First-principles data

Compound; Space group; System; Method; Remark; Result; experimental value
SnHfO4; Cmmm, orthorhombic; (001) in-plane biaxial strain of +1%; r²SCAN; -; "lattice constant a 6.837 Å; lattice constant b 6.887 Å; lattice constant c 3.178 Å; density 8.017 g/cm³; mean distance to the nearest neighbour 2.076 Å; shortest distance from O to its first shell of neighbours 2.073 Å"; -
SnCa2Te3; C2/m, monoclinic; -; HSE; -; "lattice constant a 7.810 Å; lattice constant b 13.61 Å; lattice constant c 4.518 Å; density 4.933 g/cm³; mean distance to the nearest neighbour 3.186 Å; mean distance from Sn to its 6 nearest neighbours 3.197 Å"; -
PbCsO6I; P312, trigonal; pressurized to 5 GPa; r²SCAN; -; "lattice constant a 5.408 Å; lattice constant c 6.235 Å; density 5.920 g/cm³; mean distance to the nearest neighbour 2.028 Å; shortest distance from Cs to its first shell of neighbours 2.883 Å; longest distance from Cs to its first shell of neighbours 2.883 Å"; -
NaN3; R-3m; -; GGA-PBEsol; -; "lattice constant a 3.642 Å; lattice constant c 15.24 Å; density 1.850 g/cm³; mean distance to the nearest neighbour 1.510 Å; mean distance from Na to its 6 nearest neighbours 2.505 Å"; a = 3.646, c = 15.223 Å (β, single crystal, X-ray diffraction), density = 1.846 g/cm³ (F5_1, trigonal)
KRbSb2S4; C2, monoclinic; (001) in-plane biaxial strain of -0.8%; HSE; -; "lattice constant a 8.907 Å; lattice constant b 9.667 Å; lattice constant c 6.893 Å; density 3.235 g/cm³; mean distance to the nearest neighbour 2.646 Å; shortest distance from Rb to its first shell of neighbours 3.319 Å"; -
AlCu2BSe4; I-4, tetragonal; -; HSE; -; "lattice constant a 5.465 Å; lattice constant c 10.39 Å; density 5.143 g/cm³; mean distance to the nearest neighbour 2.207 Å; shortest distance from Al to its first shell of neighbours 2.399 Å; longest distance from Al to its first shell of neighbours 2.399 Å"; -
Pb3S2Se; C2/c; -2.4% biaxial strain in the (001) plane; r²SCAN; -; "lattice constant a 7.219 Å; lattice constant b 12.53 Å; lattice constant c 7.544 Å; density 7.858 g/cm³; mean distance to the nearest neighbour 2.966 Å; shortest distance from S to its first shell of neighbours 2.939 Å"; -
AlCuPdRh; F-43m, cubic; pressurized to 3 GPa; r²SCAN; -; "lattice constant a 5.927 Å; density 9.567 g/cm³; mean distance to the nearest neighbour 2.566 Å; shortest distance from Cu to its first shell of neighbours 2.566 Å; longest distance from Cu to its first shell of neighbours 2.566 Å; change in volume -1.471 %"; -
B7NP6; I-4m2, tetragonal; -2.4% [001] uniaxial strain; HSE; -; "lattice constant a 3.132 Å; lattice constant c 30.02 Å; density 3.107 g/cm³; mean distance to the nearest neighbour 1.888 Å; shortest distance from P to its first shell of neighbours 1.918 Å; longest distance from P to its first shell of neighbours 1.925 Å"; -
PtRu2; I4/mmm, tetragonal; -; r²SCAN; -; "lattice constant a 2.702 Å; lattice constant c 11.60 Å; density 15.58 g/cm³; mean distance to the nearest neighbour 2.623 Å"; -
Pt2TiGe3; Pm, monoclinic; -; r²SCAN; doubtful: two programs disagree under PBEsol; "lattice constant a 4.930 Å; lattice constant c 5.964 Å"; -
lanthanum monochloride; C2/m, monoclinic; -; rVV10; -; "lattice constant a 7.021 Å; lattice constant b 4.056 Å; density 4.370 g/cm³; mean distance to the nearest neighbour 2.940 Å; mean distance from La to its 3 nearest neighbours 2.941 Å"; -